Calculated properties

Within PBE0-D3(BJ), the gas-phase reaction ZrCpF3 → ZrCpF2 + F is found to have a Zr-F distance to the leaving ligand in the reactant of 1.911 Å, a total Wiberg-Mayer bond order to the leaving ligand of 0.82, a relaxed force constant of the bond that breaks of 371 N/m, a Bader charge on the leaving ligand in the reactant of -0.71 e and an electronic dissociation energy to unrelaxed fragments of 649 kJ/mol.
Within r2SCAN, a Ga atom (bonded to 4 O; 3.01 Å from the defect) at interstitial H (charge -1; as a hydroxyl; nearest metals Zn at 2.2 Å, Ga at 2.5 Å, Ga at 2.7 Å, In at 2.8 Å and Ga at 3.0 Å) in a-InGaZnO (In:Ga:Zn = 1:3:2) (remark: such values missed their lab check; a learned potential made the glass; it may ionize in a larger cell; metals trap two of the electrons, and in HSE06 such forms are almost never as stable as charge +1; includes a lasting rearrangement of the glass) is found to have a quadrupole coupling C_Q of ⁷¹Ga of -17.6 MHz and a field-gradient asymmetry η of 0.47.
4H-SiC:As (P63mc, [As] = 1.0×10²¹ cm⁻³, 2.08% of Si sites) (neutral dopant in a periodic supercell, quasi-cubic site with 4 C neighbors, undoped r2SCAN lattice parameters, 3m site symmetry, without SOC) was studied in LAK on r²SCAN geometries (remark: the same calculation in HSE06 missed its lab check; another form is close in energy, and other methods may prefer it), where its optical effective mass along c (undoped host with as many electrons in rigid bands) equals 0.625 m_e and its optical effective mass perpendicular to c (undoped host with as many electrons in rigid bands) equals 0.387 m_e.
Within HSE06, Au₃Sr₇ (P6₃mc) (after r2SCAN structural relaxation) is found to have a mean Fermi velocity of 3.47 ×10⁵ m/s.
Within r2SCAN, (Li, Ta)-codoped w-GaN with Li on 12.5% and Ta on 12.5% of cation sites (zero stress, one Ga₃₆Li₆Ta₆N₄₈ special quasirandom structure (SQS)) (remark: the same calculation in HSE06 missed its lab check) is found to have a computed band gap (counting any defect levels) of 0.8 eV.
the transition state of the gas-phase ligand exchange MoOF4 + AlH(CH3)2 → MoH(O)F3 + Al(CH3)2F (singlet path, step 2 of 2) was studied in ωB97X-V, where its magnitude of the imaginary frequency equals 91 cm-1 and its total Hirshfeld charge on the first reactant's atoms equals -0.20 e.
Within harmonic transition-state theory on r²SCAN+rVV10//rev-vdW-DF2, the transformation of surface-bound Mo(NH)(OH) into surface-bound Mo(H₂O)N on the Mo/N-terminated (001) facet of β-phase Mo₂N (remark: the same calculation in rev-vdW-DF2 missed its lab check on barriers) is found to have a log10 of the forward rate constant in s⁻¹ (200 °C) of -11.3, a log10 of the forward rate constant in s⁻¹ (300 °C) of -6.9, a log10 of the forward rate constant in s⁻¹ (400 °C) of -3.9 and a log10 of the backward rate constant in s⁻¹ (300 °C) of 5.6.
The reaction OH* + aniline → NHPh* + H2O on Si(100)-(2×1):OH,H (one pair per dimer, OH confined to one side of the dimer row) (10 Pa gas pressure, 1.18 nm² cell) was studied in transition-state theory on rev-vdW-DF2//r²SCAN+rVV10 (remark: this method missed its lab check on sticking probabilities; with estimated vibrations), where its log10 of the net rate per site in s⁻¹, ignoring competing reactions (150 °C) equals -10.6, its log10 of the net rate per site in s⁻¹, ignoring competing reactions (250 °C) equals -8.9, its log10 of the net rate per site in s⁻¹, ignoring competing reactions (350 °C) equals -7.7 and its log10 of the net rate per site in s⁻¹, ignoring competing reactions (450 °C) equals -6.9.